r²SCAN gives AlY2Sc2N5 (R3m, no. 160) a computed band-gap energy of 0.53 eV.